Simulation summary

formula, space group, theory, result
NaCa2C6S2, P3m1, r2SCAN, "electrical resistivity of a square nanowire 8 nm wide at room temperature (r2SCAN, with any SOC correction) 18.3 μΩ-cm; r2SCAN Drude scattering time τ of electrons at room temperature, including any SOC correction 40.6 fs; phonon contribution to the electrical resistivity at 77 K (Ziman formula) 0.74 μΩ-cm; plasma frequency (r2SCAN, with any SOC correction) 3.44 eV; relative increase in electron-phonon resistivity with temperature at room temperature in r²SCAN (spin-orbit correction included, if any) 0.685 % per K; maximum-to-minimum directional resistivity ratio from r2SCAN with any spin-orbit coupling correction 445.90"
(110) MoN₂Zr surface, Pnma, r2SCAN, surface energy 2.15 J m-2